Compound; Symmetry; Method; Result
ScYNa2Se4; P2/m; optPBE-vdW; "Hill shear modulus 27.86 GPa; polycrystalline Young's modulus (Hill) 68.60 GPa; polycrystalline Poisson's ratio ν (Hill average) 0.231; polycrystalline longitudinal sound velocity 4.373 km/s; aggregate shear-wave velocity V_S 2.587 km/s; elastic-constant Debye temperature T_D 292.9 K"
MoTi3Si2; Fmm2; PET-MAD-S 1.6 (machine-learned potential); "Hill shear modulus 95.26 GPa; polycrystalline Young's modulus (Hill) 234.4 GPa; maximum phonon frequency at Γ (simulation cell) 422.1 cm-1; mixing enthalpy with respect to I4/mcm Ti2Si and I4/mcm Mo2Si -69.93 meV/atom; polycrystalline Poisson's ratio ν (Hill average) 0.230; polycrystalline longitudinal sound velocity 7.075 km/s"
RbGeSbBr6; P312; SevenNet-l3i5 (machine-learned potential); "Hill shear modulus 4.41 GPa; polycrystalline Young's modulus (Hill) 11.54 GPa; single-crystal elastic constant C11 21.58 GPa; single-crystal elastic constant C12 11.19 GPa; single-crystal elastic constant C13 6.28 GPa; single-crystal elastic constant C33 9.80 GPa"
SnRbSb; R3m; DFT-PBEsol; "Hill shear modulus 14.08 GPa; polycrystalline Young's modulus (Hill) 35.11 GPa; single-crystal elastic constant C11 45.29 GPa; single-crystal elastic constant C12 14.72 GPa; single-crystal elastic constant C13 12.14 GPa"
wurtzite MgSe; P63mc; DFT-PBEsol; "Hill shear modulus 14.49 GPa; polycrystalline Young's modulus (Hill) 39.49 GPa; energy difference ΔE with respect to the zincblende phase -5.77 meV/atom; polycrystalline Poisson's ratio ν (Hill average) 0.363; polycrystalline longitudinal sound velocity 4.531 km/s"
AlInZnSeS3; P1; DFT-PBEsol; "Hill shear modulus 22.92 GPa; polycrystalline Young's modulus (Hill) 57.91 GPa; maximum phonon frequency at Γ (simulation cell) 436.0 cm-1; mixing enthalpy with respect to I-4 ZnInAlS4 and I-4 ZnInAlSe4 2.547 meV/atom; polycrystalline Poisson's ratio ν (Hill average) 0.264; polycrystalline longitudinal sound velocity 4.243 km/s"
ZrCaB4; P6/mmm; PET-OMat-S (machine-learned potential); "Hill shear modulus 146.1 GPa; polycrystalline Young's modulus (Hill) 338.8 GPa; single-crystal elastic constant C11 409.4 GPa; single-crystal elastic constant C12 27.82 GPa; single-crystal elastic constant C13 78.18 GPa; single-crystal elastic constant C33 310.3 GPa"
Ir2Rh3Al5; P4/mmm; MACE-MPA-0 (machine-learned potential); "Hill shear modulus 107.2 GPa; polycrystalline Young's modulus (Hill) 277.3 GPa; single-crystal elastic constant C11 345.3 GPa; single-crystal elastic constant C12 163.7 GPa; single-crystal elastic constant C13 168.7 GPa; single-crystal elastic constant C33 327.8 GPa"
Cd2PbSSe2; P-3m1; DFT-PBEsol; "Hill shear modulus 27.94 GPa; polycrystalline Young's modulus (Hill) 73.77 GPa; single-crystal elastic constant C11 101.6 GPa; single-crystal elastic constant C12 49.57 GPa; single-crystal elastic constant C13 52.74 GPa; single-crystal elastic constant C33 101.5 GPa"
ordered RuAl0.5Ga0.5; P4/mmm; PET-OMat-S (machine-learned potential); "Hill shear modulus 91.95 GPa; polycrystalline Young's modulus (Hill) 238.8 GPa; single-crystal elastic constant C11 333.5 GPa; single-crystal elastic constant C12 104.9 GPa; single-crystal elastic constant C13 153.1 GPa; single-crystal elastic constant C33 287.9 GPa"
ordered Mg0.25Cd0.25Hg0.5Se; I-42m; DFT (LDA); "Hill shear modulus 11.67 GPa; polycrystalline Young's modulus (Hill) 32.79 GPa; single-crystal elastic constant C11 67.64 GPa; single-crystal elastic constant C12 56.00 GPa; single-crystal elastic constant C13 52.55 GPa"
SnAgSc2; Fm-3m; PET-OMat-S (machine-learned potential); "Hill shear modulus 21.81 GPa; polycrystalline Young's modulus (Hill) 59.65 GPa; single-crystal elastic constant C11 80.91 GPa; single-crystal elastic constant C12 71.87 GPa; single-crystal elastic constant C44 53.00 GPa; polycrystalline Poisson's ratio ν (Hill average) 0.367"